First-principles data

SrB2O4 (C2); GGA-PBE; density 3.23 g/cm³; energy relative to competing phases 6 meV per atom; cohesive energy per atom 6.51 eV/atom
KV(SO4)2 (C2/m); r²SCAN (remark: the magnetic order is undecided); site magnetic moment (max.) 1.55 μ_B; Js 0.14 T; E(lowest non-FM order) − E(FM) 0.0 meV per magnetic atom